Formula  Symmetry  System  Functional  Remark  Result
Ir(acac)(CO)2 adsorbed on Si-terminated IrSi(011) (axes b < a < c) precovered with 6.4 Cl per nm²  -  1.57 nm² cell, acac: acetylacetonate  rev-vdW-DF2  the surface itself rearranges; the layer rearranges into a higher form than its reference, and a lower one may exist  net charge of the adsorbed species by Bader analysis -0.90 e; work function change upon adsorption, ΔΦ -0.80 eV; largest harmonic frequency of the adsorbed species 3111 1/cm
am-InGaZnO4  -  O atom (bonded to 3 In at 2.05 to 2.15 Å), melt-quench model no. 4, without defects  HSE06 on r2SCAN geometries  such values missed their lab check; a learned potential made the glass  oxygen-17 quadrupolar coupling C_Q 4.99 MHz
Co(NO)* → Co* + NO* on the Co/Si-terminated CoSi(100) surface  -  -  harmonic transition-state theory on rev-vdW-DF2  this method missed its lab check on barriers; an earlier saddle may be higher  log10(k_f/s⁻¹) at 200 °C 4.9; log10(k_f/s⁻¹) at 300 °C 6.3; log10(k_f/s⁻¹) at 400 °C 7.2; log10 of the reverse rate constant in s⁻¹ at 300 °C, per site at unit coverages 10.5
fluorinated beta-Ga2O3(010), 11.6 F/nm²  -  reaction GaBr3* → Ga vacancy + GaBr3(g) at a top Ga atom (originally bonded to 3 F and 2 O), cell area 1.37 nm²  rev-vdW-DF2//r2SCAN+rVV10  not checked against measurements; a state may be metastable; the surface is metastable, as it has a lower form  desorption energy of the etching product 3.02 eV
one Pd atom on free-standing graphene with a six-atom hole (one ring)  -  -  HSE06+rVV10 on r2SCAN+rVV10 geometries  the same calculation in r2SCAN+rVV10 missed its lab check  E_bind at the most favourable binding site, free-atom reference, positive when bound 5.97 eV; relative energy of the deepest site (zero: adatom on pristine sheet) -4.78 eV
CH3C(C)CC(CH)CH3(ads) → CH3C(C)CH(ads) + CH3CC(ads) on Ru(10-11)  -  -  rev-vdW-DF2  -  TS bond distance of the cleaving C–C bond 1.92 Å; transition-state imaginary-mode wavenumber with immobile slab atoms, sign dropped 307 1/cm; net charge on the adsorbate at the saddle point (Bader partitioning) -1.34 e; ZPE correction to E_a,fwd -0.10 eV
anatase TiO2 with 2 Nd for Ti and 1 O vacancy in 8 formula units  -  lowest arrangement found, stress-free, space group P1, the ideal anatase cell's axes a ≤ b  PBEsol on r2SCAN+rVV10 geometries  not checked against measurements; the anatase cell is probably only metastable; the anatase cell is partly reconstructed  mean Born effective charge Z*_aa of O -2.77 e; mean Born effective charge Z*_bb of O -2.49 e; mean oxygen Born dynamical charge along c -2.51 e
a parallel bilayer of H-MoTe2 sliding from AbA BcB to AbA CaC stacking  -  at -4% biaxial strain, sites lettered from the bottom, anions in capitals  DFT (LDA)  not checked against measurements; the LDA lacks long-range dispersion  interlayer binding energy per unit area 12.94 meV/Å^2
wurtzite gallium nitride  -  F-O pair (F_i–O_N), energetically preferred configuration in each charge state  DFT-r2SCAN  not checked against measurements  lowest principal elastic dipole moment at charge 0 (positive sign: defect expands the lattice) 8.2 eV; intermediate principal elastic dipole component, charge 0 (sign convention: positive = expansive) 8.3 eV; maximum eigenvalue of the elastic dipole tensor P_ij for q = 0 (positive = expansive) 15.1 eV
the gas-phase dissociative ionization e⁻ + SiF3Br → SiF2Br + F⁺ + 2 e⁻  -  -  PBE0-D3(BJ)//ωB97X-D3(BJ)  not checked against measurements  0 K thermochemical limit for the reaction 23.97 eV
hexagonal AlN (layered, sheets fixed flat) with an average Sc cation-site occupancy of 41.7% and the dopants limited to every second layer perpendicular to c  -  no applied stress or strain, modeled with an Al28Sc20N48 cell  r2SCAN+rVV10  -  mean q_B(Sc) 1.89 e; mean q_B(Al) 2.49 e; mean q_B(N) -2.24 e
substitutional nitrogen impurity (N_O) in an amorphous oxide of In and Zn in the atomic ratio 2:1  -  on a host O site, original nearest neighbours Zn (1.94 Å), Zn (2.03 Å), In (2.19 Å) and In (2.20 Å)  DD-PBE0  a learned potential made the glass; not checked against measurements, and a related check on crystals missed; one site in one model  (+/-) thermodynamic transition level below the conduction band edge 0.76 eV; (+/-) thermodynamic transition level above the valence band edge 1.78 eV
aluminum  Fm-3m  freestanding (111) thin film (t = 5.07 nm), 22 atomic layers thick, [10-1] transport direction, T = 300 K  PBEsol on rescaled r2SCAN geometries  not checked against measurements  ballistic Landauer conductance per unit width at μ − E_F = -0.2 eV 76.8 G₀/nm; ballistic Landauer conductance per unit width at μ − E_F = -0.1 eV 77.2 G₀/nm; ballistic Landauer conductance per unit width at μ − E_F = +0.1 eV 78.1 G₀/nm; ballistic Landauer conductance per unit width at μ − E_F = +0.2 eV 79.2 G₀/nm
pristine (0001) facet of alpha-Al2O3  -  band of the Hf-Cl stretch of Cl bonded to Hf (one mode per cell) at the reacting site after the step HfCl4 → HfCl3* + Cl*, simulation cell of 1.4 nm²  rev-vdW-DF2  not checked against measurements; the product may have lower forms; less sure, as it couples to atoms that were held  IR intensity per cell from the dynamic dipole normal to the surface 9.5 km/mol
gaseous SiF3(OSiH3)  -  name: trifluoro(siloxy)silane  r2SCAN-D4//ωB97X-D3(BJ)  not checked against measurements  vertical IE 11.77 eV; adiabatic ionisation energy 10.96 eV
isolated C⁰–Sn⁰ atom pair  -  lowest electronic state found, relative to the separated-atom limit  scalar-relativistic MP2  not checked against measurements  interaction energy ΔE_int at 1.6 Å -0.603 eV; interaction energy ΔE_int at 1.8 Å -2.265 eV